Within PET-MAD-S 1.6 (machine-learned potential), V6AlSn [P3] is found to have a vt (polycrystal) of 2.440 km s⁻¹ and an elastic Debye temperature θD of 336.9 K.

Within r2SCAN, GeSiO3 [P2/c] is found to have a vt (polycrystal) of 3.119 km s⁻¹ and an elastic Debye temperature θD of 424.0 K.

cesium rubidium potassium chloride (CsRbK2Cl4) [P2/m] was studied in PBEsol, where its vt (polycrystal) equals 1.786 km s⁻¹ and its elastic Debye temperature θD equals 182.7 K.

BaSrGa2 [C2] was studied in PET-MAD-S 1.6 (machine-learned potential), where its vt (polycrystal) equals 1.659 km s⁻¹ and its elastic Debye temperature θD equals 166.1 K.

Ta2RhPt intermetallic [Cmmm] was studied in PBEsol, where its vt (polycrystal) equals 2.548 km s⁻¹ and its elastic Debye temperature θD equals 339.1 K.

CrIrGa [P3m1] was studied in HSE06, where its vt (polycrystal) equals 2.366 km s⁻¹ and its elastic Debye temperature θD equals 326.3 K.

NbRu4Al3 intermetallic [I4/mmm] was studied in PET-MAD-S 1.6 (machine-learned potential), where its vt (polycrystal) equals 3.562 km s⁻¹ and its elastic Debye temperature θD equals 490.2 K.

titanium cobalt germanide (TiCo4Ge3) [I4/mmm] was studied in PBEsol, where its vt (polycrystal) equals 1.874 km s⁻¹ and its elastic Debye temperature θD equals 277.3 K.

Pb3CdSnTe5 [R-3m] (R3m order with 14% unlike pairs) was studied in PET-MAD-S 1.6 (machine-learned potential), where its vt (polycrystal) equals 1.381 km s⁻¹ and its elastic Debye temperature θD equals 143.7 K.

CoNi2Al3 [P4/mmm] (on the lattice of CoNi2Ga3) was studied in r2SCAN, where its vt (polycrystal) equals 3.976 km s⁻¹ and its elastic Debye temperature θD equals 578.3 K.

Pt3Fe4 [R3] was studied in r2SCAN, where its vt (polycrystal) equals 1.549 km s⁻¹ and its elastic Debye temperature θD equals 218.6 K.

Within PET-OMAD-S (machine-learned potential), SrMoWS6 [C2/m] is found to have a vt (polycrystal) of 1.928 km s⁻¹ and an elastic Debye temperature θD of 227.2 K.